DFT results

spinel CuIn5S8
functional: r2SCAN+rVV10
wavenumber of the softest optical phonon: 51 1/cm
wavenumber of the highest vibrational mode at the Brillouin zone center with TO–LO splitting: 369 1/cm

ZrBr4 (zirconium(IV) bromide) (P2_1/c)
functional: r2SCAN+rVV10
wavenumber of the softest optical phonon: 30 1/cm
wavenumber of the highest vibrational mode at the Brillouin zone center with TO–LO splitting: 324 1/cm

ScTeCl (Cccm)
functional: r2SCAN+rVV10
wavenumber of the softest optical phonon: 53 1/cm
wavenumber of the highest vibrational mode at the Brillouin zone center with TO–LO splitting: 316 1/cm

CaPb3Br8 (Pm-3m)
functional: r2SCAN+rVV10
wavenumber of the softest optical phonon: -26 1/cm
highest phonon frequency: 170 1/cm

Na3PaTe4 (I-43m)
functional: r2SCAN+rVV10
wavenumber of the softest optical phonon: 38 1/cm
wavenumber of the highest vibrational mode at the Brillouin zone center with TO–LO splitting: 177 1/cm
frequency of Na vibrating in phase with its periodic images: 121 1/cm

PbI2 (lead diiodide) (P4_2/nmc)
functional: r2SCAN+rVV10
wavenumber of the softest optical phonon: -23 1/cm
highest phonon frequency: 118 1/cm

ZnBe2(BO3)2 (P-1)
functional: r2SCAN+rVV10
wavenumber of the softest optical phonon: 103 1/cm
wavenumber of the highest vibrational mode at the Brillouin zone center with TO–LO splitting: 1497 1/cm
total hyperbolic bandwidth: 786 1/cm

TlInSnTe4 (I222)
functional: r2SCAN+rVV10
wavenumber of the softest optical phonon: 15 1/cm
wavenumber of the highest vibrational mode at the Brillouin zone center with TO–LO splitting: 204 1/cm
frequency of Tl vibrating in phase with its periodic images: 38 1/cm